DFT results

| formula | space group | case | experiment | theory | remark | mean electron mass [electron masses] |
|---|---|---|---|---|---|---|
| BaCaHgP2 | No. 36 | - | - | HSE06 | - | 0.19 |
| MgHg2Zn3Te6 | No. 25 | at 1 GPa | - | PBEsol+D3 | - | 0.07 |
| C28H16N2 | No. 15 | - | - | LDA | doubtful | 4.30 |
| MgSnSeTe | No. 186 | - | - | LDA | - | 0.32 |
| CuGaC4N4 | No. 215 | - | - | v2-sregTM | - | 2.32 |
| Na2CaSiSe4 | I-42m | - | - | MVS | - | 0.52 |
| Al6GaP4As3 | R3m | -0.8% biaxial strain in the (0001) plane | - | r2SCAN | - | 0.33 |
| LN-type zinc tin trioxide | - | +0.75% biaxial strain in the (11-20) plane | - | HSE06 | - | 0.23 |
| CdI2-type ytterbium diiodide | - | - | - | TM | - | 0.60 |
| Zn3P2O8 | No. 2 | -1.5% uniaxial strain along [010] | - | HSE06 | - | 0.44 |
| NaGaGeSe4 | No. 82 | - | - | PBEsol | - | 0.60 |
| carbon diselenide | No. 64 | at 4 GPa | - | HSE06+D3(BJ) | - | 0.57 |
| NaScAg2Cl6 | No. 146 | at 6 GPa | - | r2SCAN | doubtful | 2.70 |
| Sr3Mg2Li2As4 | No. 164 | - | - | PBEsol | - | 0.37 |
| C4H16Cl6N2Pt | No. 71 | -2.4% uniaxial strain along [100], other dimensions held | - | rVV10 | doubtful | 1.40 |
| lead monosulfide | No. 186 | - | PbS (Fm-3m): electron mass 0.16 m_e (300 K, n-type, 1-17e17 cm-3, apparent Faraday mass assuming spherical energy surfaces, Faraday rotation) | GLLB-SC | - | 0.25 |